Simulation summary

compound & symmetry & functional & highest spin magnetic moment among all atomic sites [Bohr magnetons] \\
\hline
Mg2CoAs2O8 & P-1, no. 2 & DFT-r2SCAN & 2.677 \\
Sr2RuMnO6 & P4/mcc, no. 124 & DFT-r2SCAN & 2.955 \\